First-principles data

We ran DFT (r2SCAN) on Eu2 Fe1 H6 in Fm-3m and found that its magnetic moment per atom is 1.56 μB per atom.
When As2 Be4 Se3 Si1 in I-4m2 (temperature: 300, grain: 20) is calculated with Boltzmann equation in r²SCAN, the directionally averaged lattice thermal conductivity κL at room temperature from the r2SCAN phonon BTE is 75.24 W/m-K, the lattice contribution to the thermal conductivity along the least conducting axis at room temperature, calculated by solving the BTE with the r²SCAN functional is 49.70 W/m-K, the ratio of largest to smallest principal lattice thermal conductivity at room temperature from the phonon Boltzmann equation at the r²SCAN level is 1.77, the mean ratio of phonon line width to phonon frequency at room temperature (DFT-BTE, r2SCAN) is 0.23 %, the off-diagonal fraction κOD/κL at room temperature (BTE, r2SCAN) is 0.20 % and the average lattice thermal conductivity at room temperature for a grain size of 20 nm (r2SCAN) is 9.96 W/m-K.
We ran DFT (r2SCAN) on Ca1 I1 Mn1 N1 in Pmmn and found that its bulk modulus B is 30 GPa.
We ran DFT (r2SCAN) on the (112) surface of HfZrRuPtSnTe in Pmm2 (remark: may be polar) and found that its surface energy γ is 1.62 J m⁻².
When Cs3 I1 S4 Si1 Sr1 in P21/c is calculated with DFT (r2SCAN), the cell volume per atom is 35.8 Å³ per atom.
When aragonite-type BaCO3 is calculated with DFT (r2SCAN), the crystal density is 4.30 g/cm3 and the atomisation energy per atom is 6.09 eV/atom. In experiments on it, the density is 4.3 g/cm³ (288 K).
When B1 Be16 C7 in R3m is calculated with DFT (r2SCAN), the crystal density is 2.39 g/cm3, the energy relative to the most stable decomposition products is 215 meV atom⁻¹, the atomisation energy per atom is 5.06 eV/atom and the total density of states (TDOS) at EF is 0.09 per eV per atom.
We ran G₀W₀@r²SCAN on SnBi2Sb2 in P-3m1 (start: r²SCAN) and found that its excited-electron lifetime at 2 eV from one-shot GW is 10.9 fs, its inelastic mean free path of electrons at 2 eV from one-shot GW is 8.7 nm and its inelastic mean free path of electrons at 5 eV from one-shot GW is 1.6 nm.
When the (0001) surface of TaNbO3F3 in R3m is calculated with DFT (r2SCAN), the surface energy γ is 0.74 J m⁻².
When C2 F1 Y4 in Imma is calculated with DFT (r2SCAN), the bulk modulus B is 84 GPa.
When Pt1 Te4 in P4/m is calculated with DFT (r2SCAN), the second-highest principal plasma energy divided by the highest is 0.56, the flat-surface solar absorptance is 24 %, the visible light transmission (VLT) at 10 nm film thickness is 21 %, the quasi-static Q_LSPR (−ε1/ε2) at 633 nm is 0.76, the reflectivity at 633 nm is 76 % and the variation of reflectance R with polarisation at 633 nm is 23 points.
When LaNi2Si2 in I4/mmm is calculated with DFT (r2SCAN), the G-modulus is 64 GPa and the elastic modulus (E) is 164 GPa.
We ran r²SCAN+rVV10 on Li1 Mo1 O3 in R3c and found that its plasma frequency along the a axis is 4.38 eV, its plasma frequency along the b axis is 4.38 eV, its ωp,c is 4.95 eV and its maximum plasma frequency over all directions is 4.95 eV.
We ran an independent-particle absorption spectrum (r²SCAN, shifted to HSE06's gap) on Li3 Ni4 Sb7 Sc4 Zn3 in Imm2 (gap: HSE06, wavelength: 193, thickness: 500) and found that its calculated absorption onset offset E_onset − Eg is 0.56 eV, its real refractive index (193 nm) is 1.29 and its birefringence Δn at 193 nm is 0.251.
When Sn2As3P in Imm2 (temperature: 900, bands: hse06, carriers: holes, doping: 19) is calculated with strained cells' stresses (r²SCAN+rVV10), the longitudinal elastic stiffness given to AMSET is 63 GPa.
When As4 Mg4 Th1 in R-3m is calculated with r²SCAN+rVV10, the formation energy is -0.94 eV/atom.
When MnPtO3 in R-3 is calculated with r²SCAN+U, the magnetic moment per atom is 0.00 μB per atom.
We ran DFT (r2SCAN) on the (001) facet of Ir2 O4 Sr1 in Pnma and found that its surface energy γ is 1.66 J m⁻².
When MnPd2F6 in C2/m is calculated with r²SCANh, the calculated smallest direct gap is 2.16 eV, the crystal density is 5.13 g/cm3 and the energy relative to the most stable decomposition products is 50 meV atom⁻¹.
When MgNiO2 in R-3m is calculated with r²SCAN+U, at 300 K with vibrations, the r2SCAN+U volume at room temperature including vibrational effects is 9.35 Å³ per atom.
We ran DFT (r2SCAN) on Ca3 Ge4 Sc1 in Pmm2 and found that its crystal density is 4.11 g/cm3, its energy relative to the most stable decomposition products is 70 meV atom⁻¹, its atomisation energy per atom is 3.95 eV/atom and its total density of states (TDOS) at EF is 0.44 per eV per atom.
We ran Boltzmann equation in r²SCAN on O9 Ta2 V4 in P-3c1 (temperature: 300) and found that its mean ratio of phonon line width to phonon frequency at room temperature (DFT-BTE, r2SCAN) is 1.12 % and its off-diagonal fraction κOD/κL at room temperature (BTE, r2SCAN) is 2.61 %.
We ran AMSET without the carriers' screening of phonons (r²SCAN's bands fitted to HSE06's, with spin-orbit coupling) on Ba1 Cu2 Se4 Sn1 in Ama2 and found that its POP share of the total hole scattering rate at room temperature (pure crystal) is 99 %, its best-to-worst-axis S²σ ratio at room temperature from AMSET, at the hole concentration that maximises the best-axis S²σ is 1.6, its maximum p-type power factor along the best axis at room temperature from AMSET is 9.3 μW/(cm K²), its σ (p = 10¹⁹ cm⁻³, 300 K, AMSET) is 38 S/cm and its AMSET carrier mobility at a p-type doping level of 10¹⁹ cm⁻³ and T = 300 K is 24 cm² V⁻¹ s⁻¹.
We ran Meep, on r²SCAN on Ag1 P1 Pt5 in P4/mmm and found that its extinction ratio of the wire grid at 365 nm is 26.9 dB and its wire-grid transmittance T at λ = 365 nm is 67 %.
We ran DFT (r2SCAN) on Fe2 Nb4 O11 Sr3 in P4/mmm (remark: the magnetic order is undecided) and found that its largest site-resolved magnetic moment is 2.13 μ_B, its spontaneous magnetization is 0.00 T, its abs((N_↑ − N_↓)/(N_↑ + N_↓)) at EF is 0.00 % and its min(E_non-FM) − EFM is -1 meV per magnetic atom.
When F12 S2 Si1 in R-3m is calculated with the Bethe-Salpeter equation for an X-ray absorption spectrum (on r²SCAN's bands), the σ_abs at the first S K-edge XAS peak (BSE) is 1.54 Mb.
We ran DFT (r2SCAN) on Mo1 N4 Si2 in P63/mmc and found that its formation energy is -1.10 eV/atom.
We ran r²SCAN, from the optical spectrum on Ge1 S2 Y3 in P3112 and found that its conduction-electron plasma energy is 3.80 eV.
We ran Boltzmann equation in r²SCAN, with O's mass set to 8 on Ge1 O4 Ru1 in Cmmm (temperature: 300, mass of: O, mass: 8.0) (remark: without scattering by spins) and found that its r2SCAN lattice thermal conductivity κ_lat in the b direction at room temperature from the Boltzmann transport equation with one element's mass altered is 61.58 W/m-K and its κL along c at room temperature (r2SCAN BTE, mass of one atomic species changed) is 91.95 W/m-K.
When Bi1 K1 O6 Sr1 Te1 in P21 (temperature: 300, bands: hse06, carriers: holes, doping: 19) is calculated with phonons at Γ and the response to a field (r²SCAN), the AMSET input static dielectric constant ε0 is 24.4 and the effective polar optical phonon energy is 49 meV.
We ran anisotropic Eliashberg theory in r²SCAN on Mo5GeB2 in I4/mcm and found that its anisotropic Eliashberg Tc (r2SCAN) is 8.7 K.
We ran DFT (r2SCAN) on Mg1 Ni1 O3 in R-3 and found that its formation energy is -1.74 eV/atom.